Simulation summary

With r²SCAN ΔSCF on r²SCAN+rVV10 geometries, we obtain for a Nb atom (bonded to 5 Cl, and to O of the surface) of intact adsorbed NbCl5 on Si(100)-(2×1), with one OH and one H on each dimer, and every OH on the same side of the row (coverage 0.85 per nm²) (remark: its lab check passed, but had no case like this; the surface is metastable, as it has a lower form; its calibration, in a metal, may not carry over; less sure, as electrons probably drifted into a level that the hole pulls down; less sure for a transition metal in a compound) an E_B(Nb 3d5/2) (adsorbate-free surface E_vac = 0, calibrated to one experimental line) of 211.30 eV.

Calculations on a chlorine substitutional on silicon in orthorhombic PdSi in Pnma with RPBE (remark: not checked against measurements; a lower pair with a displaced host atom isn't counted) yield an E_f − E_f,min for Cl sites, Si-rich limit bounded by zero native defect formation energy of 0.50 eV.

Calculations on the reaction TiF4* + H* → TiF3* + HF* on Si-terminated C54-TiSi2(111) precovered with 17.6 H per nm² (1.36 nm² cell) with rev-vdW-DF2 (remark: the layer has a lower arrangement that the search missed; the barrier may be too high, as the path starts above the reactants' lowest state; the surface itself rearranges; the layer rearranges into a higher form than its reference, and a lower one may exist; the search may have missed a lower arrangement of the layer; may include a further rebuilding of the surface; a lower path, on which other bonds change too, may exist; the barrier may be too low, as DFT didn't follow the whole path) yield a breaking Ti-F bond distance at the TS of 2.90 Å, a F-H bond length in the transition state (forming bond) of 1.03 Å, a rigid-slab imaginary frequency at the first-order saddle point, given as a positive number of 20 1/cm, a net charge on the adsorbate at the saddle point (Bader partitioning) of 0.12 e and a ΔZPE‡ (forward) of -0.03 eV.

With ωB97M-V//ωB97X-D3(BJ), we obtain for gaseous CrO2(OiPr)2 (name: diisopropoxodioxochromium) (remark: not checked against measurements; the double hybrid and the other functionals disagree) an IP_vert of 10.17 eV, an electron affinity (vertical) of 2.02 eV, an EA_ad of 2.84 eV and a VDE (anion) of 3.68 eV.

With r²SCAN, we obtain for gallium diffusion by exchange with a vacancy in cubic ScAl in Pm-3m (starting from Ga_Sc + V_Sc, lowest-energy pair with Ga moved to the Al site) (remark: this method missed its lab check; the whole cell distorts, so it may depend on the cell's size; an upper bound) an activation energy for diffusion with a frozen-in vacancy concentration of 0.92 eV.

With PBEsol on r²SCAN geometries, we obtain for Sn_Ru in a-Ru80P20 (site-averaged) (remark: the same calculation in r2SCAN missed its lab check; a learned potential made the glass; some hops end in hardly any well; only 2 sites gave a value; sites were chosen for an easy hop of the host's atom) a ΔQ relative to Ru self-diffusion (ΔE_m − E_b, vacancy mechanism, E_b > 0 for attraction) of -0.70 eV.

Calculations on the second intermediate in the aqueous oxidation of the Ge-Si bond of GeH3-SiH3 (a cluster model of SiGe) by H2O2 with F⁻ (3 further explicit waters, etchant at 1 mol/L, its parts already together, multistep oxidation; at this point: with the bond broken and nothing in its place) with B3LYP-D4/C-PCM yield a Ge–Si distance to the leaving group of 4.206 Å.

With r²SCAN, we obtain for a Zn atom (bonded to 4 O; 3.77 Å from the defect) at interstitial H (charge -1; as a hydroxyl; nearest metals Zn at 2.4 Å, In at 2.7 Å, In at 2.8 Å, In at 2.8 Å and Ga at 3.4 Å) in amorphous In-Ga-Zn oxide (In:Ga:Zn = 4:2:3) (remark: not checked against measurements; a learned potential made the glass; it may ionize in a larger cell; metals trap two of the electrons, and in HSE06 such forms are almost never as stable as charge +1; includes a lasting rearrangement of the glass; without the cell's charged background, about 0.2 eV higher per unit of positive charge; with the core hole its sign may differ) an initial-state Zn 1s core-level shift (CLS) from the mean Zn binding energy in the defect-free film of 0.36 eV and an initial-state contribution to the Zn 1s binding energy shift, referenced to the same atom with no defect present of 0.09 eV.

With HSE06 on r²SCAN+rVV10 geometries, we obtain for wurtzite AlN with Ca on 16.7% of the cation sites and Hf on 16.7% of the cation sites ((0001) film at +1% biaxial strain, one quasi-random Al32Ca8Hf8N48 cell, lowest unconstrained path found for polarization reversal in 48 formula units) a theoretical energy gap (at the transition state) of 3.27 eV.

Calculations on the tungsten–scandium complex (W_{Hf}–Sc_{Hf}) in monoclinic HfO2 in P2_1/c (charge +2, spin 1/2, about C1 symmetry, nucleus: Sc with 7 O at 2.09 to 2.30 Å, part of the defect, 2.18 Å from the atom with the most spin) with HSE (remark: transition-metal guests' couplings missed their lab check) yield an isotropic ⁴⁵Sc hyperfine coupling constant A_iso of -11.2 MHz and an axial ⁴⁵Sc HFC parameter b (A_∥ = A_iso + 2b) of 0.43 MHz.

Calculations on the vacancy–silicon complex (V_{O}–Si_{Hf}) in tetragonal HfSiO4 in I4_1/amd (charge +1, spin 1/2, about Cs symmetry, nucleus: Si with 5 O at 1.69 to 1.98 Å and 1 Si at 2.54 Å, part of the defect, 4.28 Å from the atom with the most spin) with r²SCAN on HSE06 geometries (remark: this charge is never the stable one; the isotropic part lacks core polarization) yield a ²⁹Si isotropic hyperfine coupling constant of -1.20 MHz and a ²⁹Si dipolar hyperfine coupling T (A∥ = a_iso + 2T) of -0.42 MHz.

Calculations on dissociation of adsorbed CH2OH into CHOH* and H* on Al-terminated Ni2Al3(10-11) with harmonic transition-state theory on RPBE//rev-vdW-DF2 yield a log10(k_f/s⁻¹) at 200 °C of -1.3, a log10(k_f/s⁻¹) at 300 °C of 1.3, a log10(k_f/s⁻¹) at 400 °C of 3.1 and a log10 of the site-normalized backward rate constant in s⁻¹ at unit coverages, 300 °C of 4.2.

Calculations on an aluminum substitutional on zinc in rhombohedral ZnInGaO4 in R3m (ordered cell, q = +1, no phonon-electron scattering, n_def = 1e20 cm⁻³, isotropic average) with r²SCAN + T-matrix and Boltzmann transport (remark: this method missed its lab check on dopants that give free carriers; the defect's scattering is probably a little low; the real, disordered material conducts heat much less well; probably a little high, from the phonon mesh) yield a 300 K thermal resistivity rise due to defects of 4.4 m K/kW.

Calculations on the aqueous oxidation of the Ge-Si bond of Ge(OH)2-Si on an edge of a ten-atom cage cut from silicon and capped with H, as on a (100) face, with Si elsewhere (a cluster model of SiGe) by peracetic acid (stepwise oxidation mechanism, 3 additional explicit waters, etchant concentration 1 mol/L) with PBE0-D3(BJ)/SMD//B3LYP-D4 (remark: this method missed its lab check; ωB97M-V's barriers for Ge and SiGe are far above those from measured etch rates) yield a Gibbs free energy of activation ΔG‡ at 25 °C for the greatest climb from the reactants or any previously reached minimum of 91.4 kJ mol⁻¹ and a log₁₀(k_TST/s⁻¹) per bond (25 °C, [etchant] = 1 M) of -3.2.

With HSE, we obtain for a neighbouring Zr_Mo + O_S defect pair in a free-standing 2H-MoS2 monolayer (remark: such values missed their lab check) a double acceptor level (−2/−1) above E_v of 1.95 eV, a double acceptor level (−2/−1) below E_c of 0.28 eV and a vacuum-referenced (-1/-2) charge transition level of -4.43 eV.

With TASK, we obtain for an O vacancy near the interface of SiO2 on the polar faces of 4H-SiC (model 3) (4.4 Å into the amorphous SiO2 from interface 2, the C face, (000-1), of 4H-SiC against SiO2, at a site bonded to 2 Si) (remark: one site in one model; the same calculation in HSE06 missed its lab check) an effective correlation energy U_eff at charge state +1 of -1.93 eV.

With r²SCAN, we obtain for a vanadium substitutional on aluminum in α-Al2O3 (spin state with total moment 2 μB for defect charge 0 and 3 μB for defect charge -1) (remark: such values missed their lab check) a relaxation energy in charge state 0, from the equilibrium geometry of charge state -1 of 1.12 eV, an electron–phonon coupling strength (Huang–Rhys factor) in charge state 0, from the geometry of charge state -1 of 12, an effective phonon energy at charge 0, 0/-1 configuration coordinate of 84 meV, a relaxation energy in charge state -1, from the equilibrium geometry of charge state 0 of 1.12 eV, an electron–phonon coupling strength (Huang–Rhys factor) in charge state -1, from the geometry of charge state 0 of 13 and an effective phonon energy at charge -1, 0/-1 configuration coordinate of 82 meV.

With LAK on r²SCAN geometries, we obtain for GaAlAs2 (P-4m2) with Mg on 3.12% of the Ga sites (3.4×10²⁰ cm⁻³) (ordered alloy, periodic array of neutral dopants, at the undoped r2SCAN lattice, no spin-orbit coupling) (remark: not checked against measurements) an energy shift of the top of the valence band on doping, with the cores of the host atoms lined up of 0.041 eV, an unfolded weight at the valence band edge E_v of 96 %, a magnesium character of the valence band edge of 0.4 %, an energy shift of the bottom of the conduction band on doping, with the cores of the host atoms lined up of 0.043 eV, a Bloch character retained by the conduction band edge of 94 % and a percentage contribution of magnesium to the conduction band minimum (CBM) of 0.1 %.

Calculations on the reaction IrO(Cp)* → IrO* + (Cp)* on Ir(111) with harmonic transition-state theory on r²SCAN+rVV10//rev-vdW-DF2 (remark: the same calculation in rev-vdW-DF2 missed its lab check on barriers; an adsorbate's ring lies on the surface, and has nearly left its metal) yield a log10(k_f/s⁻¹) at 200 °C of 7.5, a log10(k_f/s⁻¹) at 300 °C of 8.4 and a log10(k_f/s⁻¹) at 400 °C of 9.1.

Calculations on sphalerite-type AlN with B and Lu occupying 4.17% and 4.17% of the cation sublattice, respectively (relaxed lattice parameters and positions (zero stress), one Al44B2Lu2N48 SQS, no configurational averaging) with r²SCAN+rVV10 (remark: not checked against measurements) yield a unit-cell edge length a of 4.367 Å.

With r²SCAN+rVV10 on r²SCAN geometries, we obtain for ruthenium interstitial in amorphous TeO2 (averaged over the lowest-energy site in each cell) (remark: not checked against measurements; a learned potential made the glass) a transition level (+3/+4) above E_v of 1.06 eV, a transition level (+1/+3) above E_v of 1.24 eV, a donor level (0/+1) above E_v of 1.88 eV and an acceptor level (−1/0) above E_v of 2.06 eV.

Calculations on the recoil ejection of GaCl from the surface of Cl/GaAs(110) at a coverage of 3.0 atoms/nm² on the initially bare surface (collective outward surface-normal recoil of 5.882 eV on GaCl with its co-shared ligands, 3 Ga-As and 1 Cl-Ga substrate bonds, Ga 1.91 Å below the highest atom, 1.35 nm² cell, 0 K, one trajectory) with r²SCAN molecular dynamics yield a height gain of the GaCl after 16.54 fs of 0.530 Å, a height gain of the GaCl after 35.43 fs of 1.04 Å, a height gain of the GaCl after 59.98 fs of 1.57 Å, a height gain of the GaCl after 88.41 fs of 2.05 Å, a height gain of the GaCl after 125.55 fs of 2.53 Å and a height gain of the GaCl after 172.67 fs of 3.01 Å.

With GGA-PBEsol, we obtain for the band of the symmetric Al-C stretch of CH3 bonded to Al (one mode per cell) at the reacting site after the step Hf-O-H* + AlMe3 → Hf-O-AlMe2* + CH4 (earlier: HfCl4 binds at O-H and loses Cl as HCl, then H2O replaces the grafted group's Cl with OH, releasing HCl (three times)) on α-cristobalite SiO2(101) with 4.9 single silanols per nm² (1.6 nm² cell) (remark: not checked against measurements; the product may have lower forms; rough, from few k-points) a sum of the two in-plane components of the infrared intensity per cell of 27 km/mol.

With r²SCAN with semicore states, we obtain for an O atom (bonded to 1 Ga and 2 Zn at 1.89 to 1.95 Å) in amorphous Ga-Zn mixed oxide with a molar Ga-to-Zn ratio of 5:1 (defect-free quenched configuration #3) (remark: such values missed their lab check; a learned potential made the glass) a ¹⁷O quadrupole coupling constant (C_Q) of 3.35 MHz.